| crystal | symmetry | case | functional | result |
|---|---|---|---|---|
| Sm-Mg-Al compound SmMg16Al12 | I-43m, No. 217 | - | r2SCAN | mass per unit volume 2.49 g/cm3; decomposition energy (negative if stable) 5 meV per atom; N(E_F) 0.43 per eV per atom |
| BaSiP2 | C2/c, No. 15 | - | r2SCAN+rVV10 | total magnetic moment per atom 0.00 μB per atom |
| ordered Na0.25Li0.75Cl | Cmmm, No. 65 | - | HSEsol | cell volume per atom 17.6 Å^3/atom |
| V2AlB6 (vanadium aluminum boride) | R-3m, No. 166 | - | r2SCAN | total magnetic moment per atom 0.00 μB per atom |
| VCaOS2 | P-1, No. 2 | - | r2SCAN | mass per unit volume 3.49 g/cm3; decomposition energy (negative if stable) 78 meV per atom; atomisation energy per atom 5.12 eV per atom |
| MnCoSb2 (manganese cobalt antimonide) | P-3m1, No. 164 | - | r2SCAN+rVV10 | site magnetic moment (max.) 3.76 μ_B; magnetization 0.68 T; magnitude of the spin polarisation of the Fermi-level density of states 44 %; FM stabilisation energy against the most favourable competing order 50 meV per magnetic atom |
| CrZnSbTe | R3m | - | r2SCAN | E_form -0.23 eV per atom |
| Hf3N4 | Fd-3m | - | PBE | E_form -1.57 eV per atom |
| La2ZnPdO6 (lanthanum zinc palladium oxide) | P2_1/c, No. 14 | - | PBE | total magnetic moment per atom 0.00 μB per atom |
| HfTaTe4 (hafnium tantalum telluride) | C2/m, No. 12 | - | r2SCAN+rVV10 | cell volume per atom 28.9 Å^3/atom |
| Nb-Fe compound Nb4Fe3 | P6/mmm, No. 191 | - | r2SCAN | cell volume per atom 15.2 Å^3/atom |
| Ni3O5B | P2/m, No. 10 | - | r2SCAN+U | cell volume per atom 9.1 Å^3/atom |
| Ta2Ge (tantalum germanide) | Pnma, No. 62 | - | PBE | total magnetic moment per atom 0.00 μB per atom |
| Mg2Ru5Sn3 | C2/m | compare: mixture | RPBE | RPBE equilibrium volume 16.50 Å^3/atom; E_form (GGA-RPBE) -0.085 eV per atom |
| Cr-Ni-Rh compound CrNiRh | P4/mmm, No. 123 | - | r2SCAN | cell volume per atom 12.5 Å^3/atom |
| Au3AsSe3 | R3c, No. 161 | - | DD-r2SCANH with spin-orbit coupling | theoretical energy band gap 1.66 eV |
| Lu-Rh-Zn compound LuRh4Zn3 | Im-3m, No. 229 | - | r2SCAN | mass per unit volume 11.20 g/cm3; atomisation energy per atom 4.40 eV per atom; N(E_F) 0.40 per eV per atom |
| LiCuMnTe2 (lithium copper manganese telluride) | Fdd2, No. 43 | - | r2SCAN | mass per unit volume 5.25 g/cm3; atomisation energy per atom 3.20 eV per atom |
| ZnSrNF | P4/nmm, No. 129 | - | r2SCAN+rVV10 | mass per unit volume 5.52 g/cm3; decomposition energy (negative if stable) 112 meV per atom; atomisation energy per atom 4.13 eV per atom |
| NbSi2N4 | R3m, No. 160 | - | r2SCAN | E_form -1.15 eV per atom |
| BaHgAl | Pnma | - | LDA | mass per unit volume 7.78 g/cm3; N(E_F) 0.67 per eV per atom |
| RbNdTe2 (rubidium neodymium telluride) | R-3m, No. 166 | - | r2SCAN | E_form -1.68 eV per atom |
| Li4Mn5O11 (lithium manganese oxide) | P-1, No. 2 | - | r2SCAN+U | site magnetic moment (max.) 3.28 μ_B; magnetization 0.06 T; FM stabilisation energy against the most favourable competing order -14 meV per magnetic atom |
| MgVReO7 | R3 | - | r2SCAN+U | cell volume per atom 18.4 Å^3/atom |